DFT results

crystal, space group, functional, result
Al2Cu9La, "I41/amd, no. 141", r²SCAN, Al 3p orbital occupancy per atom 2.8; E_F-referenced center of mass of the occupied Al 3p partial DOS -3.58 eV
Ga12Ir6Ba, "R-3m, no. 166", r²SCAN, Ba 5p orbital occupancy per atom 5.9; E_F-referenced center of mass of the occupied Ba 5p partial DOS -13.87 eV; Ir 5d orbital occupancy per atom 8.1; E_F-referenced center of mass of the occupied Ir 5d partial DOS -2.68 eV; Ga 4s orbital occupancy per atom 1.1; E_F-referenced center of mass of the occupied Ga 4s partial DOS -6.67 eV
InPt2Y2, "P4/mbm, no. 127", r²SCAN, Y 4d orbital occupancy per atom 2.0; E_F-referenced center of mass of the occupied Y 4d partial DOS -2.85 eV; Pt 5d orbital occupancy per atom 9.0; E_F-referenced center of mass of the occupied Pt 5d partial DOS -3.35 eV; In 5s orbital occupancy per atom 1.2; E_F-referenced center of mass of the occupied In 5s partial DOS -5.74 eV
GaIr2YB, "Cmcm, no. 63", r²SCAN, Ga 4p orbital occupancy per atom 2.4; E_F-referenced center of mass of the occupied Ga 4p partial DOS -3.53 eV; B 2p orbital occupancy per atom 2.3; E_F-referenced center of mass of the occupied B 2p partial DOS -3.83 eV